Simulation summary

Formula	Symmetry	Theory	Remark	Result
orthorhombic AsCdP	No. 24	GW (G₀W₀@r²SCAN)	-	calculated energy band gap 1.17 eV
monoclinic Mn$_{2}$ZrO$_{6}$ (manganese zirconium oxide)	No. 12	r²SCAN+U	-	46 component of the elastic stiffness tensor in Voigt notation 19.8 GPa
triclinic Y$_{5}$GaS$_{9}$ (yttrium gallium sulfide)	No. 2	r²SCAN+rVV10	-	45 component of the elastic stiffness tensor in Voigt notation -2.5 GPa; 46 component of the elastic stiffness tensor in Voigt notation 1.7 GPa; 56 component of the elastic stiffness tensor in Voigt notation -0.9 GPa
MgZnS2	Pmn21	DFT (r2SCAN)	-	energy spacing of the two uppermost valence bands 0.00 eV
hexagonal intermetallic FeNi$_{6}$Cu	No. 187	DFT (r2SCAN)	-	Bader volume averaged over Fe sites 10.2 Å³; Bader volume averaged over Ni sites 11.0 Å³; Bader volume averaged over Cu sites 10.5 Å³
triclinic Sr$_{4}$Nb$_{2}$O$_{9}$ (strontium niobium oxide)	No. 1	DFT (r2SCAN)	-	Bader volume averaged over Sr sites 17.4 Å³; Bader volume averaged over Nb sites 10.7 Å³; Bader volume averaged over O sites 16.8 Å³
CsNaSeCl6	P312	r²SCAN+rVV10	-	electron density-of-states effective mass 7.2 mₑ; electron effective density of states (Nc) at room temperature 4.8e+20 per cm³; energy separation between the two lowest conduction bands 0.00 eV; hole eff. mass 14 mₑ; density-of-states mass m$_{d}$* for holes 14 mₑ; 300 K effective density of valence-band states N$_{V}$ 1.3e+21 per cm³
orthorhombic CoTi$_{6}$N$_{4}$ (cobalt titanium nitride)	No. 63	DFT (r2SCAN)	-	average volume per atom 10.9 Å³/atom
orthorhombic intermetallic Sn$_{3}$Bi$_{2}$	No. 71	r²SCAN+rVV10	-	partial DOS of Sn 5s states at E$_{F}$ per eV and Sn atom 0.096; partial DOS of Sn 5p states at E$_{F}$ per eV and Sn atom 0.31; partial DOS of Bi 6s states at E$_{F}$ per eV and Bi atom 0.033; partial DOS of Bi 6p states at E$_{F}$ per eV and Bi atom 0.56
orthorhombic Rb$_{3}$Li$_{2}$F$_{6}$ (rubidium lithium fluoride)	No. 69	hybrid DFT (HSE06)	-	calculated energy gap for one spin direction 7.63 eV
cubic intermetallic ZrPd$_{3}$	No. 221	DFT (r2SCAN)	-	Bader volume averaged over Zr sites 12.5 Å³; Bader volume averaged over Pd sites 17.1 Å³
orthorhombic intermetallic BaPtCuIn$_{5}$	No. 44	DFT (r2SCAN)	-	electron occupation of the 5s subshell per indium atom 1.2; occupied In 5s band center relative to the Fermi level -5.67 eV; electron occupation of the 5p subshell per indium atom 2.2; occupied In 5p band center relative to the Fermi level -3.30 eV
hexagonal intermetallic MgPdGa	No. 187	DFT (r2SCAN)	-	Bader volume averaged over Mg sites 5.8 Å³; Bader volume averaged over Pd sites 24.0 Å³; Bader volume averaged over Ga sites 19.2 Å³
monoclinic PSe$_{3}$U$_{4}$	No. 10	DFT (r2SCAN)	-	plasma frequency 2.29 eV; Fermi velocity v$_{F}$ (rms) 3.08 ×10⁵ m/s; figure of merit ρ$_{0λ}$ 32.3 ×10⁻¹⁶ Ω m²; min. plasma freq. 1.12 eV; maximum plasma frequency 2.70 eV; resistivity × MFP along the best axis 23.8 ×10⁻¹⁶ Ω m²
rhombohedral Sc$_{3}$CrS$_{6}$ (scandium chromium sulfide)	No. 148	DFT (r2SCAN)	-	electron density-of-states effective mass 1.8 mₑ; electron effective density of states (Nc) at room temperature 6.1e+19 per cm³; energy of the next same-spin conduction band above the lowest conduction band 0.19 eV; opposite-spin CB edge relative to the overall CB minimum 0.39 eV; hole eff. mass 0.84 mₑ; density-of-states mass m$_{d}$* for holes 0.65 mₑ
cubic intermetallic LaCu$_{4}$Ga	No. 216	DFT (r2SCAN)	-	energy spacing of the two uppermost valence bands 0.95 eV
monoclinic PbPuBr$_{6}$ (lead plutonium bromide)	No. 12	r²SCAN+rVV10	-	electron occupation of the 4p subshell per bromine atom 5.2; centroid of the occupied Br 4p PDOS (E$_{VBM}$ = 0) -1.80 eV
tetragonal Cu$_{2}$MnGaS$_{4}$ (copper manganese gallium sulfide)	No. 121	DFT (r2SCAN)	-	partial DOS of Cu 3d states at E$_{F}$ per eV and Cu atom 0.60; partial DOS of Mn 3d states at E$_{F}$ per eV and Mn atom 0.29; partial DOS of Ga 4s states at E$_{F}$ per eV and Ga atom 0.006; partial DOS of Ga 4p states at E$_{F}$ per eV and Ga atom 0.029; partial DOS of S 3p states at E$_{F}$ per eV and S atom 0.41
monoclinic Li$_{3}$HoBi$_{2}$S$_{6}$ (lithium holmium bismuth sulfide)	No. 12	DFT (r2SCAN)	4f levels left out	calculated E$_{g}$ (direct) 2.59 eV
orthorhombic AgCrHfS$_{4}$ (silver chromium hafnium sulfide)	No. 74	DFT (r2SCAN)	-	electron occupation of the 4d subshell per silver atom 9.8; centroid of the occupied Ag 4d PDOS (E$_{VBM}$ = 0) -3.34 eV; electron occupation of the 3d subshell per chromium atom 4.7; centroid of the occupied Cr 3d PDOS (E$_{VBM}$ = 0) -2.31 eV; electron occupation of the 5d subshell per hafnium atom 2.5; electron occupation of the 3p subshell per sulfur atom 4.7
rhombohedral intermetallic La$_{2}$Zr$_{3}$Zn$_{2}$	No. 160	DFT (r2SCAN)	-	plasma frequency 1.88 eV; Fermi velocity v$_{F}$ (rms) 2.37 ×10⁵ m/s; figure of merit ρ$_{0λ}$ 36.0 ×10⁻¹⁶ Ω m²; min. plasma freq. 1.15 eV; maximum plasma frequency 2.16 eV; resistivity × MFP along the best axis 27.8 ×10⁻¹⁶ Ω m²
hexagonal intermetallic TiNb$_{2}$Zn$_{6}$	No. 191	DFT (r2SCAN)	-	11 component of the elastic stiffness tensor in Voigt notation 264 GPa; 12 component of the elastic stiffness tensor in Voigt notation 77.3 GPa; 13 component of the elastic stiffness tensor in Voigt notation 78.2 GPa; 33 component of the elastic stiffness tensor in Voigt notation 241 GPa; 44 component of the elastic stiffness tensor in Voigt notation 99.8 GPa
LaAu2Zn3	P6/mmm	DFT (r2SCAN)	-	bulk modulus K 100 GPa
tetragonal intermetallic MgAg$_{4}$Zn$_{4}$	No. 139	DFT (r2SCAN)	-	imaginary dielectric function ε$_{2}$ (interband only) at 3 eV 8.3; imaginary dielectric function ε$_{2}$ (interband only) at 5 eV 2.7